3-hexyne adsorbed on bare W(110), coverage 0.88 per nm², intact by r2SCAN+rVV10 → net Bader charge on the adsorbate -1.23 e, work function change on adsorption -0.91 eV
Mo(CH3NCH2)(N(CH3)2)3 adsorbed on Mo(111) by rev-vdW-DF2 (remark: some starts fell apart, so it may be short-lived) → net Bader charge on the adsorbate -1.24 e, work function change on adsorption (one adsorbate per 1.55 nm²) -0.77 eV, highest harmonic wavenumber of the adsorbate 3094 cm-1
CCC adsorbed on IrAl(110) exposing both Al and Ir atoms by rev-vdW-DF2 → net Bader charge on the adsorbate -0.88 e, work function change on adsorption (one adsorbate per 1.02 nm²) -0.01 eV, highest harmonic wavenumber of the adsorbate 1507 cm-1
CH2CCH adsorbed on Rh(211) by rev-vdW-DF2 → net Bader charge on the adsorbate -0.41 e, work function change on adsorption (one adsorbate per 1.07 nm²) -0.32 eV, highest harmonic wavenumber of the adsorbate 2996 cm-1
SiCl₄ on the TiN(111) surface with a full monolayer of F substituting for the next N layer, coverage 1.08 per nm², intact by r2SCAN+rVV10 (remark: an idealized termination) → net Bader charge on the adsorbate 0.03 e, work function change on adsorption -0.02 eV
AlH(CH₃)₂Cl on Al-terminated θ-CuAl₂(001) by rev-vdW-DF2 (remark: an adsorbate has partly split) → net Bader charge on the adsorbate -1.11 e, work function change on adsorption (one adsorbate per 1.46 nm²) 0.31 eV, highest harmonic wavenumber of the adsorbate 3015 cm-1
Si₂H₆ adsorption complex on hydroxylated m-HfO₂(-111) (2.3 terminal OH/nm², 2.3 bridging OH/nm², 2.3 H₂O/nm²), coverage 0.76 per nm², intact by r2SCAN+rVV10 (remark: some Bader basins are ill defined) → net Bader charge on the adsorbate 0.03 e
HF on 1 ML H-capped Ge(111) (one H atop each top Ge), coverage 0.80 per nm², intact by r2SCAN+rVV10 → net Bader charge on the adsorbate -0.05 e, vacuum level shift on adsorption 0.24 eV
Sn(NMe2)4 adsorbed on bare Cu(111), coverage 0.67 per nm², intact by r2SCAN+rVV10 (remark: partly dissociated, with a bond stretched by over 18%; at best metastable, as a reacted form is lower in r2SCAN+rVV10) → net Bader charge on the adsorbate -0.39 e, work function change on adsorption -0.70 eV
F(ads) on Ru(0001) predosed with O to 7.9 atoms per nm², 1.02 nm² cell by rev-vdW-DF2 → net Bader charge on the adsorbate -0.58 e, work function change on adsorption 0.39 eV, highest harmonic wavenumber of the adsorbate 505 cm-1
HfCl4 adsorbed on α-cristobalite SiO2(101) with 4.9 NH2 per nm², coverage 0.61 per nm², intact by r2SCAN+rVV10 (remark: the surface is metastable, as it has a lower form) → net Bader charge on the adsorbate -0.12 e, vacuum level shift on adsorption 1.17 eV
SiMe3(NMe2) adsorbed on bare MgO(100), coverage 0.71 per nm², intact by r2SCAN+rVV10 → net Bader charge on the adsorbate -0.09 e, vacuum level shift on adsorption -0.43 eV
C2(ads) on TiSi(210) (Si-term., b < c < a) by rev-vdW-DF2 → net Bader charge on the adsorbate -1.86 e, work function change on adsorption (one adsorbate per 0.97 nm²) 0.23 eV, highest harmonic wavenumber of the adsorbate 1400 cm-1
graphene-adsorbed B₂H₆ (free-standing sheet, no substrate), coverage 0.77 per nm², intact by r2SCAN+rVV10 → net Bader charge on the adsorbate -0.01 e, work function change on adsorption 0.04 eV
atomic Br adsorbed on bare RuAl(110), coverage 1.00 per nm² by r2SCAN+rVV10 → net Bader charge on the adsorbate -0.44 e, work function change on adsorption 0.07 eV, magnitude of the adsorbate's Hirshfeld spin moment 0.00 μB
CH₂CH₂I_ads on iridium (111) by rev-vdW-DF2 → net Bader charge on the adsorbate 0.13 e, work function change on adsorption (one adsorbate per 1.03 nm²) -1.04 eV, highest harmonic wavenumber of the adsorbate 3017 cm-1
CHCHN adsorbed on Al/Ni-terminated NiAl(110) by rev-vdW-DF2 → net Bader charge on the adsorbate -1.86 e, work function change on adsorption (one adsorbate per 0.94 nm²) -0.39 eV, highest harmonic wavenumber of the adsorbate 3002 cm-1
SiH(NMe2)3 adsorbed on amorphous Al2O3 with 7.2 OH per nm², coverage 0.90 per nm², intact by r2SCAN+rVV10 (remark: one small patch, and a learned potential made the glass; the surface is metastable, as it has a lower form) → net Bader charge on the adsorbate 0.07 e, vacuum level shift on adsorption -1.14 eV
SnCl₄/C54-TiSi₂(001), clean surface, coverage 0.64 per nm², intact by r2SCAN+rVV10 (remark: partly dissociated, with a bond stretched by over 18%; the thin slab distorts; the surface is metastable, as it has a lower form; at best metastable, as a reacted form is lower in r2SCAN+rVV10) → net Bader charge on the adsorbate -1.36 e, work function change on adsorption 1.05 eV
PH₃/fluorinated β-Ga₂O₃(010) (F_t 2.9 nm⁻², F_br 8.7 nm⁻²), coverage 0.73 per nm², intact by r2SCAN+rVV10 (remark: the surface is metastable, as it has a lower form; a bond of the surface opens) → net Bader charge on the adsorbate 0.38 e, vacuum level shift on adsorption -0.86 eV
SiH₂ on Si-terminated Mo₃Si(110) by rev-vdW-DF2 → net Bader charge on the adsorbate -0.19 e, work function change on adsorption (one adsorbate per 1.35 nm²) -0.09 eV, highest harmonic wavenumber of the adsorbate 2125 cm-1
iPr-amd adsorbed on Ni/Si-terminated NiSi(111), iPr-amd: N,N'-diisopropylacetamidinate by rev-vdW-DF2 → net Bader charge on the adsorbate -1.92 e, work function change on adsorption (one adsorbate per 1.54 nm²) -0.70 eV, highest harmonic wavenumber of the adsorbate 3029 cm-1
Sc(cyclo[CCHCHCHCH])Cp2 adsorbed on Sc/Si-terminated ScSi(010) (axes c < a < b) by rev-vdW-DF2 → net Bader charge on the adsorbate -1.34 e, work function change on adsorption (one adsorbate per 1.6 nm²) 0.08 eV, highest harmonic wavenumber of the adsorbate 3172 cm-1
C₂H₆ on clean CoSi₂(111) with a Si-Co-Si trilayer termination, coverage 0.91 per nm², intact by r2SCAN+rVV10 → net Bader charge on the adsorbate -0.03 e, work function change on adsorption -0.07 eV